| Formula | Symmetry | System | Functional | Remark | Result |
|---|---|---|---|---|---|
| hafnium tantalum titanium oxide HfTa2TiO8 | P2/m, no. 10 | - | DFT (r2SCAN) | - | average Ta-site bond length (6 nearest neighbors) 2.029 Å |
| InB2NSb2 | P3m1, no. 156 | lattice parameters set to GaB2NSb2 values | r2SCAN+SOC | - | density of states N(E) averaged over approximately EF ± 0.2 eV 0.059 states/eV per atom |
| Na3Cu3As2Se2S6 | P1, no. 1 | lattice parameters set to Na3Cu3P2Se2S6 values | hybrid DFT (HSE06) | - | calculated bandgap 2.00 eV |
| Cu2CdSnSeTe3 | Ama2 | - | MACE-MPA-0 (machine-learned potential) | - | bulk modulus B 42 GPa |
| strontium copper tin germanide Sr2Cu2SnGe3 | Amm2, no. 38 | - | DFT (PBEsol) | without LO-TO splitting | highest Γ-point phonon frequency 227 cm-1 |
| fergusonite LuNbO4 | C2/c | - | DFT (r2SCAN) | - | bulk modulus B 163 GPa |
| V-Fe-Pt compound V2FePt5 | P-4m2, no. 115 | - | MACE-MPA-0 (machine-learned potential) | - | volume 14.5 Å³/atom |
| cerium tungsten oxide CeWO4 | C2/c, no. 15 | - | HISS | - | net magnetic moment μ 0.33 Bohr magnetons per atom |
| NiAs-type MgTe | - | (0001) in-plane biaxial strain of +4.5%, no out-of-plane cell relaxation | M06-SX | - | effective mass of electrons 0.27 mₑ |
| V-Ag compound VAg8 | I4/mmm, no. 139 | ferromagnetic (110) sheets with alternating magnetization | DFT (PBEsol) | - | volume 16.6 Å³/atom |
| Sr-Zn compound Sr4Zn | I4/mmm, no. 139 | biaxially strained by +1.2% in the (100) plane | hybrid DFT (HSE06) | - | calculated bandgap 0.00 eV |
| magnesium gold antimonide MgAuSb | F-43m, no. 216 | biaxially strained by -1% in the (001) plane | WC | - | density of states N(E) averaged over approximately EF ± 0.2 eV 0.181 states/eV per atom; average vF 7.026 10⁵ m/s |
| Y3TiN | Pm-3m | - | r2SCAN+SOC | - | maximum magnitude of the site-projected orbital moment 0.026 μ_B |
| Ag2HgGeO4 | Ama2, no. 40 | - | DFT-LDA | doubtful: it includes the strain energy of another functional's geometry | energy relative to the Fmm2 ordering 5.779 meV/atom |
| scandium iridium nickel germanide ScIrNiGe2 | I-4m2, no. 119 | - | OFR2 | - | density of states N(E) averaged over approximately EF ± 0.2 eV 0.681 states/eV per atom |
| černýite (Cu2CdSnS4) | - | uniaxial ε_[100] = +1%, ε⊥ = 0 | DFT (r2SCAN) | - | strain-induced change in total energy 0.477 meV/atom; uniaxial stress (+ tensile, − compressive) 0.907 GPa |
| potassium aluminum oxide KAlO2 | Pbca, no. 61 | biaxially strained by -1.6% in the (001) plane | hybrid DFT (HSE06) | - | effective mass of electrons 0.43 mₑ |
| Ba2ScTaO6 | P4/mmm | - | SevenNet-0 (machine-learned potential) | - | volume 14.4 Å³/atom |
| tin lead oxide Sn3Pb5O8 | Cm, no. 8 | - | GW (G0W0@r2SCAN) | - | calculated bandgap 2.44 eV |
| Hf2Zr2Se7Te | Cm | - | r2SCAN+D3(BJ) | - | shortest center-to-vertex distance in the Zr coordination polyhedron 2.669 Å; longest Zr bond length in the first coordination shell 2.894 Å |
| Y-Ag-Ga compound YAg2Ga2 | I4/mmm, no. 139 | - | DFT (PBEsol) | - | density of states N(E) averaged over approximately EF ± 0.2 eV 0.527 states/eV per atom; G_VRH 29.02 GPa; Young's modulus (Voigt–Reuss–Hill average) 79.02 GPa; C11 115.4 GPa; C12 75.54 GPa; C13 86.54 GPa |
| Ge5S2SeTe2 | C2/m, no. 12 | - | DFT (PBEsol) | - | ΔEf -0.17 eV/atom |
| Rb2Ag2HfTe4 | C2/m | - | DFT (r2SCAN) | - | ΔEf -0.85 eV/atom |
| TaTcIrGa | P42/mmc | on the lattice of TaTcIrAl | hybrid DFT (HSE06) | - | density of states N(E) averaged over approximately EF ± 0.2 eV 0.065 states/eV per atom |
| tin tungsten molybdenum sulfide Sn2WMoS8 | P3m1, no. 156 | uniaxially strained by -0.5% along [1-100] | rev-vdW-DF2 | doubtful: the cells may differ in a second way, such as a distortion that only some of them made, so their differences needn't come from the stated change | c-axis length 24.36 Å; density ρ 5.340 g/cm3; mean NN distance 2.470 Å; mean transverse normal strain 0.244 % |
| Pd-Cu compound PdCu | Pmmn, no. 59 | lattice parameters set to PdAg values | DFT (PBEsol) | - | Debye temperature derived from elastic moduli 228.2 K |
| Sr4As2O | I4mm, no. 107 | - | GW (G0W0@r2SCAN) | - | calculated minimum direct band gap 2.261 eV |
| Li2CdSiS2Se2 | Cc, no. 9 | biaxially strained by -1.5% in the (001) plane | DFT (r2SCAN) | - | unit cell dimension a 11.07 Å; unit-cell parameter b 7.819 Å; c-axis length 8.018 Å; density ρ 3.603 g/cm3; mean NN distance 2.285 Å; shortest center-to-vertex distance in the Li coordination polyhedron 2.354 Å |
| TeO2 | C2/c, no. 15 | applied [100]–[010] shear of +4.5% | r2SCAN+D3(BJ) | - | effective mass of electrons 0.47 mₑ |
| AuS | Fm-3m | - | rev-vdW-DF2 | - | bulk modulus B 113 GPa |
| SnGe11Si2 | R3m, no. 160 | pressure: 2 GPa | DFT (r2SCAN) | doubtful: the gap is so narrow that the bands may be crossed or inverted | calculated minimum direct band gap 0.067 eV |
| barium silver antimonide Ba3Ag2Sb4 | C2/m, no. 12 | - | SCAN+rVV10 | - | ΔEf -0.83 eV/atom |